First-principles data

PBEsol run on Hf4Ni3Zn (space group P4/mmm) finished: heat of formation = -0.4 eV/atom
rSCAN run on TaRuCo2 (space group P4/mmm), +2.4% uniaxial strain along [100] finished: electronic DOS in a window of about ±0.2 eV centered on the Fermi energy = 0.961 states/eV per atom, average Fermi velocity = 3.372 10⁵ m/s
r2SCAN+D3(BJ) run on Mo3PtS7Te (space group Pm) finished: electronic DOS in a window of about ±0.4 eV centered on the Fermi energy = 0.137 states/eV per atom
LDA run on Fe2InN (space group P6_3/mmc) finished: magnetization M = 0.4 μ_B/atom
r2SCAN run on InAlPSb (space group P3m1) finished: bulk modulus B = 58 GPa
HSE06 run on ZrNbFe2P2 (space group Pmn2_1), under +4.5% shear between [001] and [010] finished: calculated E_g = 0.0 eV
rev-vdW-DF2 run on As2STe2 (space group P2/m) (remark: doubtful: the gap is so narrow that the bands may be crossed or inverted) finished: calculated E_g = 0.1 eV
PET-OMat-S (machine-learned potential) run on RuMn3Ag2 (space group Pm) (remark: doubtful) finished: average volume per atom = 15 Å3/atom
PET-MAD-S 1.6+D3(BJ) (machine-learned potential) run on Na2HI (space group P4/mmm) finished: min. optical phonon freq. at Γ (imag. as negative) = -161.8 cm⁻¹
r2SCAN+D3(BJ) run on C10H8BI2N2 (space group P-1) finished: arithmetic mean of the Voigt and Reuss shear moduli = 4.19 GPa, modulus of elasticity (Hill average) = 11.03 GPa, ν_VRH = 0.315
PBEsol run on H4Hg2N2BrCl (space group Pmm2), -1.2% equibiaxial strain in (001) (remark: doubtful) finished: hole conductivity effective mass (directional harmonic mean) = 0.769 mₑ
r2SCAN run on Np2Rh2Sn (space group P4/mbm) finished: magnetization M = 1.4 μ_B/atom